First-principles data

crystal  space group  theory  net moment [μB per atom]
CuAuInAlTe4  I-4  r²SCAN  0.00
NaZnSb (sodium zinc antimonide)  Pbca, no. 61  r²SCAN  0.00